{"compound": "hexagonal Cs4KNaAs2", "space_group": "P-6m2, no. 187", "method": "GGA-PBEsol", "remark": "doubtful: the gap is so narrow that the bands may be crossed or inverted", "calculated band gap [eV]": 0.13}
{"compound": "Sc6IrAg5", "space_group": "Cmmm", "system": "(010) surface, 21.4 Å film", "method": "HISS", "calculated band gap [eV]": 0.00}
{"compound": "MgCd2HgSe4", "space_group": "I-42m", "method": "HSE", "calculated band gap [eV]": 1.58}
{"compound": "orthorhombic HfTa5W6", "space_group": "Immm, no. 71", "method": "r2SCAN+SOC", "calculated band gap [eV]": 0.00}
{"compound": "monoclinic Sc2Se3", "space_group": "P21/m, no. 11", "method": "HSE", "calculated band gap [eV]": 1.87, "measured": "Sc2Se3 (Fddd): band gap = 2.13 eV"}
{"compound": "Ta8Pd", "system": "(100) film, about 10 Å thick", "method": "HSE", "calculated band gap [eV]": 0.00}
{"compound": "orthorhombic SrCo5P2", "space_group": "Immm, no. 71", "method": "HSE", "calculated band gap [eV]": 0.00}
{"compound": "Pt3TeSe4S", "space_group": "Cm", "method": "rev-vdW-DF2", "calculated band gap [eV]": 0.00}
{"compound": "Sc2MoGa5", "space_group": "I4mm", "system": "(100) surface, 15.3 Å film", "method": "r2SCAN+SOC", "calculated band gap [eV]": 0.00}
{"compound": "tetragonal Hf4CoAg", "space_group": "P4/mmm, no. 123", "method": "HSE", "calculated band gap [eV]": 0.00}
{"compound": "hexagonal ZrPo", "space_group": "P63/mmc, no. 194", "system": "(10-10) surface plane, 16.3 Å thick layer", "method": "HSE03", "calculated band gap [eV]": 0.00}
{"compound": "cubic Be3ZnTe4", "space_group": "P-43m, no. 215", "method": "optPBE-vdW", "calculated band gap [eV]": 1.92}
{"compound": "tetragonal BaCo2Si2", "space_group": "I4/mmm, no. 139", "system": "(100) surface plane, 7.8 Å thick layer", "method": "r²SCAN", "calculated band gap [eV]": 0.00}
{"compound": "orthorhombic NaLiO2", "space_group": "Cmcm, no. 63", "method": "GGA-PBEsol", "calculated band gap [eV]": 1.99}
{"compound": "linzhiite (FeSi2)", "system": "(110) surface plane, 9.5 Å thick layer", "method": "HISS", "calculated band gap [eV]": 0.00, "measured": "bulk FeSi2 (Cmce): band gap = 0.88 eV (thermal gap, extrapolated to 0 K, intrinsic resistivity)"}
{"compound": "orthorhombic Al2PAs", "space_group": "Pca21, no. 29", "method": "HSE", "calculated band gap [eV]": 1.35}